Relaxed structures from a DFT study of Zr on S's site in free-standing monolayer 2H-WS2

They can include metastable forms and reference structures, such as a clean host or a free molecule. Learned potentials proposed many of the starting structures, and made any amorphous part.

A slab (S71W36Zr, charge +2), relaxed in r2SCAN+rVV10:
108
Lattice="19.0199 0 0 -9.5099 16.4717 0 0 0 19" pbc="T T F"
S 0.017 1.821 7.628
S 1.602 4.649 7.716
S 7.877 15.505 7.719
S 3.213 1.805 7.759
S 6.346 1.844 7.839
S 12.68 1.838 7.832
S 15.844 1.846 7.752
S -1.599 4.571 7.758
S 4.777 4.582 7.819
S 14.263 4.579 7.838
S -3.176 7.316 7.839
S -0.007 7.346 7.814
S 3.184 7.332 7.829
S 6.351 7.325 7.848
S -1.597 10.072 7.845
S 1.582 10.075 7.835
S 4.759 10.064 7.845
S -6.353 12.801 7.85
S -0.01 12.814 7.846
S 3.16 12.806 7.832
S 6.339 12.793 7.829
S 9.52 12.793 7.83
S -7.892 15.535 7.771
S -4.747 15.549 7.832
S 4.73 15.547 7.808
S -1.593 15.562 7.85
S 1.573 15.561 7.838
S 9.515 1.837 7.852
S 7.938 4.579 7.852
S 11.101 4.579 7.854
S 9.519 7.319 7.86
S 12.682 7.318 7.859
S -4.76 10.06 7.862
S 7.93 10.058 7.851
S 11.099 10.058 7.86
S -3.182 12.812 7.855
W 18.967 0.016 9.215
W -1.503 2.69 9.249
W 1.56 2.781 9.203
W 15.88 0.003 9.317
W 0.014 5.462 9.321
W 3.161 0.007 9.351
W 6.324 0.012 9.407
W 9.507 0.005 9.411
W 12.681 0.005 9.389
W 7.926 2.75 9.415
W 11.108 2.746 9.414
W 14.294 2.737 9.38
W 4.744 2.764 9.378
W -3.148 5.468 9.385
W 3.168 5.474 9.369
W 6.344 5.494 9.408
W 9.518 5.49 9.422
W 12.689 5.486 9.417
W -4.749 8.224 9.422
W -1.589 8.23 9.397
W 1.587 8.237 9.388
W 4.758 8.233 9.407
W 7.93 8.234 9.42
W 11.1 8.231 9.427
W -3.176 10.981 9.419
W -0.004 10.979 9.406
W 3.169 10.981 9.402
W 6.344 10.981 9.408
W 9.51 10.979 9.415
W 12.676 10.981 9.425
W -4.774 13.734 9.413
W -1.593 13.73 9.413
W 1.584 13.73 9.402
W 4.753 13.723 9.384
W 7.935 13.738 9.372
W 11.074 13.732 9.391
S 3.084 1.838 10.94
S 15.969 1.812 10.882
S -1.508 4.47 10.884
S 1.533 4.502 10.895
S 0.004 7.279 10.925
S 3.158 7.299 10.949
S -7.983 15.646 10.949
S 4.789 15.574 10.919
S 7.952 15.637 10.896
S 6.316 1.846 10.962
S 9.516 1.832 10.976
S 12.714 1.826 10.959
S 4.743 4.579 10.951
S 7.924 4.577 10.98
S 11.108 4.57 10.984
S 14.297 4.555 10.957
S -3.149 7.29 10.967
S 6.337 7.32 10.977
S 9.513 7.318 10.989
S 12.69 7.31 10.988
S -4.753 10.06 10.985
S -1.583 10.056 10.971
S 1.583 10.058 10.964
S 4.753 10.067 10.969
S 7.922 10.069 10.98
S 11.092 10.067 10.988
S -6.365 12.829 10.973
S -3.182 12.82 10.977
S 0.001 12.812 10.97
S 3.175 12.817 10.962
S 6.349 12.833 10.95
S 9.498 12.825 10.959
S -4.786 15.577 10.957
S -1.597 15.566 10.972
S 1.593 15.561 10.965
Zr 0.532 1.56 11.372

A slab (S71W36Zr, charge +2, net moment 2 μB), relaxed in r2SCAN+rVV10:
108
Lattice="19.0199 0 0 -9.5099 16.4717 0 0 0 19" pbc="T T F"
S 0 1.83 7.618
S 3.225 1.815 7.738
S 1.595 4.639 7.727
S -7.885 15.517 7.74
S 7.877 15.516 7.727
S 6.351 1.84 7.845
S 12.683 1.839 7.849
S 15.843 1.841 7.777
S -1.599 4.576 7.777
S 4.771 4.581 7.832
S 14.258 4.579 7.846
S -3.176 7.314 7.849
S -0.006 7.346 7.822
S 3.184 7.329 7.839
S 1.587 10.07 7.847
S -6.344 12.797 7.846
S 3.167 12.807 7.847
S 6.34 12.794 7.838
S 9.513 12.795 7.832
S -4.737 15.546 7.829
S 4.73 15.548 7.821
S 9.513 1.837 7.864
S 7.935 4.579 7.865
S 11.098 4.576 7.867
S 6.349 7.32 7.861
S 9.514 7.319 7.87
S 12.681 7.319 7.867
S -4.759 10.06 7.865
S -1.59 10.071 7.852
S 4.759 10.064 7.859
S 7.93 10.059 7.861
S 11.098 10.056 7.865
S -3.171 12.805 7.854
S -0.005 12.813 7.856
S -1.581 15.56 7.854
S 1.578 15.557 7.851
W -0.012 0.025 9.189
W 1.559 2.743 9.186
W 3.15 0.012 9.332
W 15.868 0.008 9.334
W -1.503 2.697 9.282
W 0.002 5.469 9.334
W 6.334 0.007 9.407
W 9.511 0.003 9.422
W 12.682 0.003 9.405
W 7.923 2.749 9.426
W 11.105 2.744 9.427
W 14.293 2.746 9.396
W 4.74 2.751 9.382
W -3.157 5.465 9.396
W 3.161 5.476 9.378
W 6.339 5.488 9.42
W 9.516 5.49 9.435
W 12.686 5.487 9.428
W -4.749 8.227 9.428
W -1.587 8.232 9.406
W 1.587 8.229 9.399
W 4.758 8.23 9.42
W 7.927 8.235 9.431
W 11.098 8.231 9.435
W -3.172 10.978 9.423
W 0.001 10.979 9.416
W 3.169 10.981 9.416
W 6.346 10.981 9.42
W 9.512 10.983 9.421
W 12.676 10.982 9.427
W -4.764 13.728 9.407
W -1.591 13.73 9.419
W 1.587 13.727 9.415
W 4.761 13.727 9.398
W 7.933 13.742 9.378
W 11.081 13.737 9.384
S 3.056 1.83 10.918
S 15.961 1.816 10.907
S -1.517 4.485 10.908
S 1.522 4.479 10.885
S 0.002 7.282 10.939
S -4.794 15.579 10.942
S 4.789 15.574 10.938
S -7.983 15.658 10.92
S 7.976 15.658 10.884
S 6.311 1.835 10.969
S 9.512 1.83 10.989
S 12.715 1.828 10.973
S 4.731 4.569 10.958
S 7.921 4.575 10.992
S 11.105 4.569 10.996
S 14.29 4.56 10.973
S -3.15 7.291 10.974
S 3.158 7.294 10.963
S 6.336 7.315 10.989
S 9.51 7.32 11
S 12.69 7.315 10.996
S -4.754 10.064 10.99
S -1.581 10.057 10.98
S 1.585 10.053 10.975
S 4.754 10.067 10.981
S 7.927 10.073 10.99
S 11.094 10.07 10.993
S -6.359 12.834 10.97
S -3.181 12.817 10.981
S -0.002 12.812 10.979
S 3.18 12.818 10.974
S 6.357 12.835 10.963
S 9.503 12.835 10.959
S -1.595 15.563 10.98
S 1.595 15.557 10.979
Zr 0.414 1.598 11.382

A slab (S71W36Zr), relaxed in r2SCAN+rVV10:
108
Lattice="19.0199 0 0 -9.5099 16.4717 0 0 0 19" pbc="T T F"
S 0 1.83 7.666
S 3.228 1.802 7.792
S 15.798 1.807 7.797
S -1.591 4.633 7.798
S 1.589 4.639 7.793
S -7.875 15.522 7.796
S 7.875 15.522 7.793
S 6.351 1.837 7.91
S 9.51 1.834 7.933
S 12.67 1.837 7.909
S 4.766 4.581 7.898
S 7.929 4.578 7.935
S 11.092 4.578 7.936
S 14.255 4.581 7.9
S -3.181 7.326 7.911
S 3.181 7.327 7.909
S 6.344 7.323 7.935
S 9.51 7.321 7.944
S 12.676 7.323 7.936
S -0.001 7.36 7.88
S -4.759 10.064 7.934
S -1.59 10.075 7.921
S 1.588 10.075 7.921
S 4.759 10.064 7.932
S 7.926 10.062 7.935
S 11.095 10.062 7.936
S -6.341 12.799 7.911
S -3.165 12.803 7.922
S -0.001 12.811 7.927
S 3.164 12.803 7.92
S 6.34 12.799 7.909
S 9.511 12.8 7.899
S -4.72 15.536 7.881
S 4.72 15.537 7.879
S -1.576 15.556 7.922
S 1.575 15.555 7.921
W 0 0.035 9.261
W -1.55 2.727 9.269
W 1.559 2.728 9.256
W 3.166 0.003 9.379
W 15.854 0.003 9.379
W 4.729 2.743 9.44
W 14.29 2.742 9.44
W -3.154 5.47 9.442
W -0.002 5.485 9.38
W 3.154 5.47 9.439
W -7.936 13.751 9.441
W 7.935 13.75 9.439
W 6.337 0.002 9.468
W 9.51 0.001 9.49
W 12.682 0.002 9.466
W 7.919 2.745 9.493
W 11.101 2.745 9.492
W 6.333 5.487 9.488
W 9.51 5.49 9.503
W 12.687 5.487 9.489
W -4.752 8.231 9.494
W -1.586 8.233 9.468
W 1.585 8.232 9.467
W 4.752 8.231 9.492
W 7.924 8.236 9.503
W 11.096 8.236 9.504
W -6.343 10.987 9.494
W -3.171 10.98 9.491
W 0 10.98 9.487
W 3.171 10.981 9.49
W 6.343 10.987 9.492
W 9.51 10.989 9.489
W -4.759 13.728 9.469
W -1.586 13.727 9.488
W 1.586 13.727 9.486
W 4.758 13.728 9.466
S 3.041 1.82 10.946
S 15.978 1.819 10.946
S -1.511 4.469 10.949
S 1.511 4.468 10.943
S -7.981 15.676 10.949
S 7.98 15.674 10.943
S 6.3 1.832 11.029
S 12.72 1.83 11.029
S 4.721 4.557 11.019
S 14.298 4.556 11.02
S -3.151 7.286 11.03
S 0 7.28 10.998
S 3.151 7.286 11.028
S -1.583 10.054 11.046
S 1.584 10.054 11.045
S -6.361 12.845 11.03
S -3.18 12.818 11.046
S 0 12.811 11.05
S 3.18 12.819 11.044
S 6.36 12.846 11.027
S 9.509 12.85 11.02
S -4.79 15.577 10.999
S -1.596 15.562 11.046
S 1.596 15.561 11.045
S 4.79 15.576 10.997
S 9.511 1.83 11.054
S 7.914 4.571 11.058
S 11.106 4.571 11.059
S 6.331 7.314 11.058
S 9.51 7.321 11.067
S 12.689 7.313 11.059
S -4.755 10.066 11.056
S 4.755 10.066 11.053
S 7.926 10.078 11.058
S 11.093 10.078 11.059
Zr 0.03 1.827 11.334

A slab (S71W36Zr, charge +1, net moment 1 μB), relaxed in r2SCAN+rVV10:
108
Lattice="19.0199 0 0 -9.5099 16.4717 0 0 0 19" pbc="T T F"
S 0.009 1.826 7.645
S 1.592 4.652 7.736
S 7.865 15.513 7.737
S 3.225 1.804 7.757
S 15.843 1.837 7.784
S -1.594 4.577 7.787
S 4.774 4.581 7.841
S 3.183 7.332 7.849
S -0.007 7.351 7.832
S 6.337 12.795 7.849
S 9.516 12.795 7.845
S -7.881 15.524 7.763
S -4.737 15.545 7.845
S 4.725 15.546 7.83
S 6.349 1.841 7.861
S 9.515 1.836 7.879
S 12.682 1.839 7.862
S 7.936 4.577 7.877
S 11.101 4.577 7.883
S 14.265 4.577 7.862
S -3.176 7.314 7.865
S 6.349 7.323 7.872
S 9.518 7.318 7.885
S 12.682 7.317 7.884
S -4.758 10.06 7.883
S -1.594 10.072 7.869
S 1.583 10.075 7.86
S 4.758 10.065 7.868
S 7.929 10.059 7.873
S 11.099 10.057 7.88
S -6.347 12.799 7.865
S -3.174 12.808 7.873
S -0.007 12.814 7.87
S 3.161 12.807 7.859
S -1.585 15.56 7.872
S 1.574 15.56 7.866
W 18.994 0.009 9.211
W 1.573 2.763 9.205
W 3.157 0.009 9.35
W 15.864 0.001 9.342
W -1.505 2.695 9.289
W 0.006 5.477 9.343
W 6.33 0.008 9.424
W 9.508 0.003 9.437
W 12.683 0.003 9.416
W 7.924 2.748 9.439
W 11.107 2.745 9.441
W 14.295 2.74 9.407
W 4.736 2.755 9.394
W -3.15 5.466 9.409
W 3.164 5.477 9.384
W 6.341 5.49 9.43
W 9.516 5.489 9.448
W 12.691 5.485 9.443
W -4.749 8.226 9.444
W -1.587 8.231 9.419
W 1.586 8.234 9.409
W 4.756 8.233 9.429
W 7.929 8.234 9.442
W 11.099 8.233 9.449
W -3.174 10.981 9.44
W -0.003 10.981 9.43
W 3.169 10.981 9.426
W 6.343 10.982 9.429
W 9.511 10.982 9.433
W 12.677 10.982 9.443
W -4.767 13.731 9.426
W -1.591 13.73 9.435
W 1.584 13.728 9.428
W 4.756 13.726 9.408
W 7.933 13.74 9.386
W 11.076 13.741 9.399
S 3.064 1.833 10.938
S 15.967 1.809 10.915
S -1.508 4.479 10.916
S 1.528 4.491 10.897
S 0.004 7.285 10.949
S 4.786 15.57 10.947
S 7.965 15.647 10.898
S -7.984 15.656 10.942
S 6.309 1.84 10.981
S 9.513 1.831 11.002
S 12.716 1.826 10.985
S 4.733 4.573 10.967
S 7.92 4.575 11.003
S 11.107 4.57 11.008
S 14.298 4.555 10.983
S -3.149 7.29 10.988
S 3.157 7.295 10.969
S 6.335 7.318 10.998
S 9.512 7.32 11.011
S 12.69 7.312 11.01
S -4.754 10.063 11.005
S -1.583 10.056 10.993
S 1.585 10.056 10.985
S 4.754 10.067 10.991
S 7.924 10.072 10.999
S 11.092 10.071 11.006
S -6.364 12.835 10.985
S -3.182 12.819 10.997
S -0.001 12.812 10.993
S 3.178 12.817 10.984
S 6.354 12.836 10.97
S 9.5 12.834 10.97
S -4.792 15.579 10.962
S -1.597 15.564 10.995
S 1.594 15.56 10.99
Zr 0.424 1.603 11.355

A slab (S71W36Zr, charge +2), relaxed in HSE06:
108
Lattice="18.9535 0 0 -9.4768 16.4142 0 0 0 19" pbc="T T F"
S 0.016 1.814 7.629
S 15.789 1.84 7.74
S -1.595 4.554 7.744
S 1.596 4.629 7.71
S 7.851 15.453 7.712
S 3.2 1.803 7.755
S 6.321 1.839 7.83
S 9.479 1.831 7.84
S 12.635 1.832 7.818
S 4.759 4.566 7.812
S 7.907 4.563 7.84
S 11.06 4.562 7.84
S 14.212 4.562 7.823
S -3.166 7.291 7.823
S -0.007 7.32 7.799
S 3.172 7.305 7.817
S 6.327 7.299 7.835
S 9.484 7.293 7.845
S 12.636 7.292 7.843
S -4.745 10.026 7.845
S -1.592 10.038 7.83
S 1.576 10.04 7.82
S 4.741 10.029 7.831
S 7.901 10.023 7.837
S 11.059 10.023 7.845
S 6.316 12.749 7.816
S 9.485 12.748 7.818
S -6.333 12.759 7.837
S -3.172 12.769 7.841
S -0.012 12.771 7.832
S 3.148 12.762 7.819
S -7.867 15.481 7.764
S -4.735 15.498 7.822
S -1.59 15.509 7.838
S 1.566 15.507 7.825
S 4.712 15.493 7.795
W 18.9 0.013 9.209
W -1.505 2.685 9.232
W 1.553 2.773 9.199
W 3.147 0.008 9.34
W 15.823 0 9.302
W 0.014 5.445 9.306
W 6.3 0.012 9.392
W 9.472 0.005 9.394
W 12.636 0.005 9.371
W 7.897 2.74 9.399
W 11.068 2.737 9.396
W 14.243 2.728 9.363
W 4.727 2.756 9.368
W -3.139 5.449 9.366
W 3.155 5.457 9.357
W 6.321 5.475 9.393
W 9.483 5.471 9.404
W 12.644 5.467 9.397
W -4.734 8.196 9.4
W -1.584 8.202 9.376
W 1.58 8.208 9.369
W 4.74 8.205 9.39
W 7.901 8.205 9.401
W 11.06 8.203 9.407
W -3.166 10.943 9.399
W -0.005 10.942 9.386
W 3.156 10.943 9.384
W 6.32 10.942 9.39
W 9.475 10.94 9.397
W 12.63 10.942 9.405
W -4.758 13.688 9.396
W -1.589 13.683 9.395
W 1.576 13.682 9.384
W 4.736 13.676 9.367
W 7.905 13.689 9.358
W 11.033 13.683 9.377
S 3.077 1.833 10.928
S 6.296 1.839 10.944
S 12.668 1.82 10.937
S 15.909 1.805 10.86
S -1.506 4.46 10.861
S 1.526 4.494 10.88
S 14.244 4.541 10.934
S 4.726 4.567 10.934
S -3.14 7.266 10.941
S 0.002 7.257 10.902
S 3.146 7.278 10.929
S -1.579 10.022 10.946
S 1.576 10.024 10.94
S 4.734 10.033 10.946
S -0.002 12.768 10.946
S 3.162 12.773 10.938
S 6.323 12.786 10.929
S 9.462 12.776 10.939
S -4.77 15.522 10.938
S 1.587 15.506 10.942
S 4.77 15.519 10.898
S -7.953 15.584 10.934
S 7.918 15.578 10.88
S 9.483 1.826 10.955
S 7.896 4.562 10.959
S 11.068 4.555 10.96
S 6.315 7.296 10.955
S 9.479 7.293 10.965
S 12.645 7.285 10.962
S -4.738 10.024 10.96
S 7.893 10.033 10.957
S 11.053 10.03 10.964
S -6.342 12.781 10.951
S -3.172 12.774 10.954
S -1.592 15.511 10.951
Zr 0.554 1.535 11.371

A slab (S71W36Zr, charge -1, net moment 1 μB), relaxed in r2SCAN+rVV10:
108
Lattice="19.0199 0 0 -9.5099 16.4717 0 0 0 19" pbc="T T F"
S 0.001 1.821 7.665
S 3.227 1.8 7.8
S 15.795 1.801 7.798
S -1.591 4.633 7.802
S 1.592 4.633 7.802
S -7.875 15.517 7.806
S 7.878 15.517 7.804
S 6.354 1.833 7.921
S 9.511 1.831 7.944
S 12.667 1.834 7.92
S 4.77 4.579 7.907
S 7.93 4.575 7.948
S 11.093 4.576 7.948
S 14.253 4.58 7.908
S -3.18 7.324 7.924
S 3.182 7.323 7.923
S 6.347 7.322 7.949
S 12.676 7.322 7.95
S 0.001 7.361 7.888
S -4.757 10.062 7.95
S -1.589 10.072 7.935
S 1.59 10.072 7.934
S 4.76 10.062 7.948
S -6.34 12.794 7.926
S -3.163 12.799 7.934
S 0 12.808 7.941
S 3.164 12.799 7.932
S 6.343 12.794 7.924
S 9.512 12.796 7.915
S -4.72 15.532 7.892
S 4.722 15.532 7.889
S -1.574 15.55 7.934
S 1.576 15.55 7.932
S 9.511 7.319 7.961
S 7.927 10.058 7.951
S 11.096 10.058 7.952
W 0 0.037 9.272
W -1.55 2.72 9.261
W 1.551 2.719 9.261
W 3.166 0.001 9.385
W 15.856 0.002 9.383
W 4.729 2.74 9.445
W 14.293 2.738 9.444
W -3.155 5.462 9.447
W 0.001 5.488 9.384
W 3.158 5.462 9.446
W 9.511 -0.001 9.5
W 12.684 -0.002 9.474
W 7.922 2.741 9.502
W 11.1 2.741 9.501
W 6.335 5.486 9.498
W 9.511 5.486 9.515
W 12.687 5.487 9.499
W -4.751 8.227 9.505
W -1.582 8.229 9.477
W 1.584 8.229 9.476
W 4.753 8.227 9.504
W 7.924 8.234 9.517
W 11.098 8.233 9.518
W -3.169 10.98 9.503
W 0.001 10.975 9.498
W 3.171 10.98 9.501
W 6.345 10.983 9.505
W 9.511 10.986 9.503
W 12.677 10.983 9.507
W -4.755 13.723 9.478
W -1.587 13.723 9.498
W 1.589 13.722 9.497
W 4.757 13.724 9.476
W 7.936 13.75 9.45
W -7.934 13.75 9.452
W -3.172 16.47 9.475
S 3.037 1.818 10.943
S 15.986 1.817 10.944
S -1.508 4.46 10.946
S 1.509 4.459 10.944
S 6.3 1.828 11.034
S 12.722 1.827 11.033
S 4.723 4.552 11.025
S 14.299 4.551 11.024
S -3.147 7.278 11.035
S 0.001 7.276 11.006
S 3.149 7.278 11.034
S -6.36 12.844 11.039
S 6.361 12.844 11.036
S 9.51 12.851 11.028
S -4.791 15.576 11.003
S 4.793 15.576 11.001
S -7.979 15.675 10.952
S 7.98 15.675 10.951
S 9.511 1.827 11.062
S 7.914 4.566 11.066
S 11.108 4.566 11.066
S 6.33 7.31 11.068
S 9.511 7.318 11.077
S 12.691 7.309 11.069
S -1.582 10.049 11.055
S 1.586 10.049 11.053
S -4.752 10.063 11.064
S 4.754 10.064 11.062
S 7.927 10.075 11.069
S 11.095 10.075 11.071
S -3.178 12.816 11.056
S 0.002 12.809 11.057
S 3.181 12.816 11.054
S -1.596 15.559 11.052
S 1.599 15.558 11.051
Zr 0 1.843 11.335

A slab (S71W36Zr, charge -2), relaxed in r2SCAN+rVV10:
108
Lattice="19.0199 0 0 -9.5099 16.4717 0 0 0 19" pbc="T T F"
S 0.009 1.826 7.651
S 3.182 1.826 7.732
S 1.575 4.597 7.743
S 7.851 15.511 7.695
S 6.41 1.825 7.766
S 9.532 1.83 7.842
S 12.682 1.837 7.841
S 15.817 1.819 7.752
S -1.591 4.607 7.751
S 4.772 4.568 7.778
S 7.942 4.581 7.835
S 14.262 4.575 7.837
S -3.179 7.323 7.842
S 3.175 7.312 7.816
S 6.344 7.322 7.829
S -0.006 7.355 7.802
S -1.596 10.083 7.849
S 1.582 10.071 7.836
S 4.75 10.059 7.837
S 7.921 10.055 7.84
S -6.328 12.813 7.841
S -0.002 12.809 7.849
S 3.159 12.802 7.835
S 6.331 12.792 7.819
S 9.502 12.796 7.798
S -7.816 15.548 7.763
S -1.573 15.547 7.837
S 4.719 15.539 7.802
S -4.759 15.576 7.848
S 1.58 15.552 7.84
S 11.103 4.576 7.856
S 9.517 7.322 7.854
S 12.683 7.322 7.862
S -4.756 10.071 7.863
S 11.099 10.066 7.855
S -3.18 12.83 7.86
W -1.542 2.711 9.247
W 9.495 16.451 9.168
W 15.849 0.001 9.308
W 1.552 2.708 9.275
W 4.79 2.664 9.251
W 3.156 5.45 9.345
W -0.01 5.49 9.316
W 7.928 13.74 9.347
W 6.363 0.04 9.372
W 3.152 0.14 9.405
W 7.934 2.742 9.387
W 11.105 2.742 9.414
W 14.293 2.738 9.382
W -3.152 5.469 9.379
W 6.333 5.486 9.37
W 9.514 5.491 9.412
W 12.689 5.486 9.416
W -4.749 8.233 9.42
W -1.584 8.238 9.392
W 1.589 8.229 9.38
W 4.752 8.224 9.391
W 7.918 8.229 9.407
W 11.096 8.238 9.42
W -6.343 10.995 9.416
W -3.173 10.996 9.42
W 0.002 10.98 9.409
W 3.168 10.976 9.401
W 6.335 10.976 9.397
W 9.497 10.988 9.397
W -1.581 13.729 9.414
W 1.586 13.724 9.406
W 4.754 13.721 9.381
W 11.067 13.72 9.352
W -4.771 13.751 9.413
W 0.004 16.469 9.405
W 3.172 16.469 9.392
S 6.294 1.84 10.939
S 15.976 1.809 10.899
S -1.514 4.48 10.886
S 1.525 4.521 10.866
S 4.721 4.466 10.873
S 7.906 4.572 10.948
S 0.005 7.292 10.922
S 3.162 7.269 10.929
S 6.355 12.831 10.936
S 9.49 12.834 10.938
S -7.999 15.628 10.88
S -4.774 15.629 10.946
S 4.786 15.566 10.919
S 7.964 15.651 10.869
S 9.506 1.827 10.969
S 12.715 1.825 10.959
S 11.101 4.571 10.977
S 14.297 4.558 10.955
S -3.148 7.294 10.958
S 6.322 7.296 10.958
S 9.504 7.32 10.976
S 12.686 7.318 10.98
S 1.589 10.048 10.96
S -4.757 10.073 10.979
S -1.584 10.062 10.968
S 4.752 10.053 10.959
S 7.917 10.068 10.963
S 11.084 10.081 10.971
S -3.181 12.836 10.976
S 0.006 12.809 10.975
S 3.18 12.81 10.96
S -6.373 12.852 10.956
S -1.596 15.573 10.959
S 1.593 15.558 10.965
S 2.6 1.764 11.229
Zr 0.037 1.526 11.349

A slab (S71W36Zr, charge -2, net moment 2 μB), relaxed in r2SCAN+rVV10:
108
Lattice="19.0199 0 0 -9.5099 16.4717 0 0 0 19" pbc="T T F"
S 0.004 1.82 7.654
S 3.221 1.818 7.785
S 15.807 1.817 7.786
S -1.58 4.62 7.798
S 1.588 4.62 7.798
S -7.848 15.515 7.769
S 7.856 15.515 7.769
S 6.359 1.842 7.912
S 9.514 1.834 7.931
S 12.669 1.842 7.912
S 4.773 4.571 7.903
S 7.934 4.578 7.939
S 11.094 4.578 7.939
S 14.254 4.571 7.903
S -3.176 7.322 7.907
S 3.184 7.322 7.907
S 6.347 7.322 7.932
S 9.514 7.321 7.946
S 12.681 7.322 7.931
S 0.004 7.363 7.868
S -4.751 10.061 7.93
S -1.584 10.075 7.919
S 1.593 10.075 7.919
S 4.76 10.061 7.931
S 7.93 10.06 7.933
S 11.098 10.06 7.933
S -6.333 12.799 7.903
S -3.159 12.807 7.914
S 0.004 12.811 7.925
S 3.167 12.807 7.914
S 6.341 12.799 7.904
S 9.514 12.793 7.876
S -4.711 15.538 7.873
S 4.719 15.538 7.873
S -1.568 15.555 7.922
S 1.576 15.555 7.923
W 0.004 0.009 9.213
W -1.539 2.707 9.268
W 1.547 2.707 9.267
W 3.177 0.028 9.367
W 15.852 0.028 9.368
W 4.724 2.722 9.434
W 14.304 2.722 9.434
W -3.147 5.464 9.434
W 0.004 5.5 9.374
W 3.155 5.464 9.434
W 7.954 13.746 9.418
W 11.074 13.746 9.418
W 6.343 0.006 9.462
W 9.514 0.007 9.49
W 12.685 0.006 9.462
W 7.932 2.743 9.493
W 11.096 2.743 9.493
W 6.341 5.495 9.485
W 9.514 5.491 9.504
W 12.687 5.495 9.485
W -4.749 8.225 9.487
W -1.577 8.229 9.459
W 1.585 8.229 9.46
W 4.757 8.225 9.487
W 7.922 8.234 9.5
W 11.106 8.234 9.5
W -6.337 10.987 9.483
W -3.166 10.989 9.484
W 0.004 10.978 9.482
W 3.174 10.989 9.484
W 6.345 10.987 9.484
W 9.514 11 9.479
W -4.749 13.729 9.457
W -1.586 13.721 9.483
W 1.594 13.721 9.483
W 4.757 13.729 9.457
S -1.503 4.465 10.927
S 1.51 4.465 10.927
S -7.975 15.685 10.924
S 7.984 15.687 10.925
S 3.007 1.817 10.954
S 6.304 1.831 11.026
S 12.724 1.831 11.026
S 16.021 1.817 10.955
S 4.723 4.546 11.008
S 14.305 4.546 11.008
S -3.145 7.281 11.019
S 0.004 7.284 10.994
S 3.152 7.281 11.019
S -4.75 10.065 11.043
S -1.581 10.053 11.035
S 1.589 10.053 11.035
S 4.758 10.065 11.043
S 7.932 10.082 11.047
S 11.096 10.082 11.046
S -3.18 12.821 11.039
S 0.004 12.809 11.044
S 3.188 12.821 11.039
S -6.363 12.852 11.009
S 6.372 12.852 11.009
S 9.514 12.853 11.011
S -4.789 15.579 10.985
S -1.593 15.56 11.038
S 1.601 15.56 11.038
S 4.797 15.579 10.985
S 9.514 1.827 11.058
S 7.918 4.573 11.054
S 11.111 4.573 11.054
S 6.331 7.315 11.056
S 9.514 7.326 11.061
S 12.697 7.315 11.055
Zr 0.005 1.632 11.346

A slab (S71W36Zr, charge +1, net moment 1 μB), relaxed in HSE06:
108
Lattice="18.9535 0 0 -9.4768 16.4142 0 0 0 19" pbc="T T F"
S 0.002 1.822 7.649
S 1.581 4.638 7.734
S 7.831 15.462 7.734
S 3.209 1.802 7.752
S 15.785 1.835 7.781
S -1.594 4.562 7.783
S 4.752 4.568 7.835
S -0.012 7.328 7.825
S 3.166 7.309 7.842
S 6.309 12.753 7.841
S 9.477 12.752 7.837
S -7.858 15.471 7.756
S -4.726 15.495 7.837
S 4.704 15.495 7.823
S 6.321 1.839 7.854
S 9.476 1.832 7.87
S 12.633 1.835 7.854
S 7.903 4.564 7.869
S 11.057 4.563 7.874
S 14.21 4.563 7.854
S -3.17 7.292 7.856
S 6.322 7.3 7.863
S 9.479 7.295 7.875
S 12.633 7.294 7.875
S -4.747 10.027 7.872
S -1.593 10.04 7.859
S 1.573 10.043 7.851
S 4.736 10.032 7.859
S 7.896 10.026 7.864
S 11.055 10.025 7.87
S -6.33 12.758 7.856
S -3.168 12.767 7.864
S -0.012 12.773 7.861
S 3.145 12.765 7.85
S -1.585 15.509 7.862
S 1.564 15.509 7.858
W 18.926 0.006 9.206
W 1.566 2.755 9.202
W 3.14 0.011 9.339
W 15.802 0.003 9.333
W -1.508 2.692 9.284
W 0.001 5.462 9.334
W 6.303 0.011 9.411
W 9.47 0.006 9.424
W 12.633 0.006 9.404
W 4.715 2.749 9.384
W 7.892 2.741 9.426
W 11.063 2.738 9.428
W 14.24 2.734 9.396
W -3.145 5.451 9.397
W 3.149 5.462 9.375
W 6.314 5.474 9.418
W 9.477 5.473 9.434
W 12.641 5.468 9.429
W -1.586 8.206 9.406
W 1.575 8.209 9.397
W 4.734 8.208 9.416
W 7.896 8.208 9.428
W 11.055 8.207 9.435
W 14.216 8.2 9.429
W -3.168 10.946 9.425
W -0.008 10.946 9.416
W 3.153 10.946 9.413
W 6.315 10.946 9.416
W 9.472 10.946 9.419
W 12.627 10.946 9.428
W -4.755 13.686 9.412
W -1.591 13.685 9.421
W 1.573 13.683 9.415
W 4.734 13.681 9.396
W 7.9 13.692 9.376
W 11.032 13.693 9.388
S 3.052 1.828 10.926
S 15.901 1.805 10.902
S -1.511 4.473 10.902
S 1.52 4.483 10.884
S -0.001 7.265 10.934
S -4.779 15.526 10.944
S 4.763 15.518 10.932
S -7.957 15.597 10.928
S 7.931 15.591 10.885
S 6.284 1.836 10.964
S 9.475 1.827 10.984
S 12.665 1.823 10.968
S 14.241 4.544 10.967
S 4.713 4.561 10.952
S 7.888 4.562 10.986
S 11.063 4.557 10.99
S -3.144 7.269 10.97
S 3.141 7.275 10.954
S 6.308 7.296 10.98
S 9.473 7.297 10.993
S 12.641 7.29 10.991
S -4.742 10.031 10.986
S -1.583 10.025 10.974
S 1.574 10.025 10.968
S 4.732 10.035 10.974
S 7.891 10.039 10.981
S 11.049 10.038 10.988
S -6.346 12.791 10.966
S -3.176 12.777 10.978
S -0.006 12.77 10.975
S 3.161 12.775 10.967
S 6.325 12.792 10.953
S 9.461 12.789 10.954
S -1.597 15.512 10.977
S 1.583 15.508 10.973
Zr 0.442 1.579 11.351
